AM05 gives Au substituting for Pd in A15 V3Pd (Pm-3n) (1 in 8) a density of states within about 0.4 eV of the Fermi level of 1.372 states/eV per atom.
r2SCAN meta-GGA predicts that Ti8MoWRh6 (I4/mmm) has a density of states within about 0.4 eV of the Fermi level of 0.871 states/eV per atom and an energy of mixing from Ti4MoRh3 and Ti4WRh3 in the P4/mmm structure of 1.019 meV/atom.
HSE06 hybrid DFT gives a neutral vacant titanium site in TiPd3 (I4/mmm) (32-atom cell) a density of states within about 0.4 eV of the Fermi level of 0.461 states/eV per atom.
r2SCAN meta-GGA gives LaAg3Al2 (P6/mmm) a density of states within about 0.4 eV of the Fermi level of 0.534 states/eV per atom.